{"compound": "the gas-phase reaction Ta(SiH3)Cl4 → TaCl4 + SiH3", "method": "CCSD(T)//PBE0-D3(BJ)", "remark": "not checked against measurements", "bond dissociation enthalpy at 298 K [kJ mol⁻¹]": 186.9}
{"compound": "gas-phase reaction GeCl3(NMe2) → GeCl3 + NMe2", "method": "ωB97M-V//PBE0-D3(BJ)", "remark": "not checked against measurements", "bond dissociation enthalpy at 298 K [kJ mol⁻¹]": 297.7, "reaction Gibbs free energy at 298 K and 1 bar [kJ mol⁻¹]": 241, "reaction Gibbs free energy at 500 K and 1 bar [kJ mol⁻¹]": 202, "reaction Gibbs free energy at 700 K and 1 bar [kJ mol⁻¹]": 164}
{"compound": "gas-phase reaction SnCl4(NMe3) → SnCl4 + NMe3", "method": "ωB97M(2)//PBE0-D3(BJ)", "remark": "not checked against measurements", "bond dissociation enthalpy at 298 K [kJ mol⁻¹]": 78.6}
{"compound": "gas-phase reaction YCl3(py) → YCl3 + pyridine", "system": "py: pyridine", "method": "r2SCAN-D4//PBE0-D3(BJ)", "remark": "not checked against measurements", "bond dissociation enthalpy at 298 K [kJ mol⁻¹]": 155.0}
{"compound": "gas-phase reaction LaCl3(thf) → LaCl3 + THF", "system": "thf: tetrahydrofuran", "method": "ωB97M(2)//PBE0-D3(BJ)", "remark": "not checked against measurements", "bond dissociation enthalpy at 298 K [kJ mol⁻¹]": 131.3}
{"compound": "gas-phase reaction PHCl2 → PCl2 + H", "method": "ωB97M-V//PBE0-D3(BJ)", "bond dissociation enthalpy at 298 K [kJ mol⁻¹]": 304.2, "reaction Gibbs free energy at 298 K and 1 bar [kJ mol⁻¹]": 271, "reaction Gibbs free energy at 500 K and 1 bar [kJ mol⁻¹]": 247, "reaction Gibbs free energy at 700 K and 1 bar [kJ mol⁻¹]": 223}
{"compound": "gas-phase reaction GeH(NMe2)3 → Ge(NMe2)3 + H", "method": "ωB97M(2)//PBE0-D3(BJ)", "bond dissociation enthalpy at 298 K [kJ mol⁻¹]": 338.5}
{"compound": "gas-phase reaction InMe3 → InMe2 + Me", "method": "PBE0-D3(BJ)", "remark": "not checked against measurements", "bond dissociation enthalpy at 298 K [kJ mol⁻¹]": 256.8, "ΔrS(298 K, 1 bar) [J/(mol K)]": 155}